First-principles data

Within ωB97M-V/C-PCM//B3LYP-D4 with no outer waters and a literature proton hydration energy, the dissociation of aqueous [NbO(O2)(OH)(H2O)3] into H⁺ and [NbO(O2)(OH)2(H2O)2]⁻ (ligand, in any protonation state: peroxide) (remark: the same calculation in ωB97M-V/SMD missed its lab check) is found to have an acidity constant pK_a at 25 °C of 3.4.